Simulation summary

Compound, System, Method, Remark, Shortest H-Ta bond length between adsorbate and surface [Å]
SiHMe3 adsorbed on bare Ta(110), "coverage 0.81 per nm², intact", vdW-DF2, "at best metastable, as a reacted form is lower in r2SCAN+rVV10", 2.09